monoclinic SnAlIr$_{2}$Fe$_{12}$ in P2/m was studied in r2SCAN, where its density equals 9.658 g/cm³, its mean distance to the nearest neighbour equals 2.513 Å, its lattice constant a equals 7.226 Å, its lattice constant b equals 4.161 Å, its lattice constant c equals 7.277 Å and its β of the conventional cell equals 109.4 °.
orthorhombic NiCoFe$_{10}$Mn$_{2}$ in Amm2 was studied in PBEsol (remark: doubtful), where its density equals 8.749 g/cm³, its mean distance to the nearest neighbour equals 2.427 Å, its lattice constant a equals 3.432 Å, its lattice constant b equals 3.434 Å, its lattice constant c equals 25.31 Å and its mean distance from Ni to its 12 nearest neighbours equals 2.451 Å.
Within PBEsol, triclinic PtNi$_{3}$Pd$_{8}$ in P1 is found to have a density of 12.30 g/cm³, a mean distance to the nearest neighbour of 2.597 Å, a lattice constant a of 5.218 Å, a lattice constant b of 5.392 Å, a lattice constant c of 6.879 Å and a mean distance from Ni to its 11 nearest neighbours of 2.627 Å.
orthorhombic NiCu$_{3}$Te$_{2}$Se$_{2}$ in Cmm2 was studied in r2SCAN, where its density equals 6.215 g/cm³, its mean distance to the nearest neighbour equals 2.400 Å, its lattice constant a equals 7.812 Å, its lattice constant b equals 8.045 Å, its lattice constant c equals 5.632 Å and its mean distance from Te to its 4 nearest neighbours equals 2.545 Å.
orthorhombic Zn$_{3}$Au$_{5}$PdMg$_{3}$ in Imm2 was studied in PBEsol, where its density equals 11.85 g/cm³, its mean distance to the nearest neighbour equals 2.715 Å, its lattice constant a equals 4.489 Å, its lattice constant b equals 13.52 Å, its lattice constant c equals 6.283 Å and its mean distance from Pd to its 12 nearest neighbours equals 2.861 Å.
Within r2SCAN, orthorhombic Ti$_{2}$Zr$_{4}$BSb$_{2}$ in Amm2 is found to have a density of 6.819 g/cm³, a mean distance to the nearest neighbour of 2.683 Å, a lattice constant a of 3.760 Å, a lattice constant b of 12.67 Å, a lattice constant c of 7.307 Å and a mean distance from Ti to its 2 nearest neighbours of 2.451 Å.
monoclinic FeNa$_{3}$SiCO$_{7}$ in P2$_{1}$/m was studied in r2SCAN (remark: not the ground state), where its density equals 3.075 g/cm³, its mean distance to the nearest neighbour equals 1.698 Å, its lattice constant a equals 5.138 Å, its lattice constant b equals 6.514 Å, its lattice constant c equals 8.936 Å and its β of the conventional cell equals 90.19 °.
tetragonal HgZn$_{3}$V$_{12}$N$_{2}$ in I4mm was studied in r2SCAN, where its density equals 7.525 g/cm³, its mean distance to the nearest neighbour equals 2.260 Å, its lattice constant a equals 5.712 Å, its lattice constant c equals 14.02 Å, its mean distance from Zn to its 12 nearest neighbours equals 2.719 Å and its mean distance from Hg to its 12 nearest neighbours equals 2.797 Å.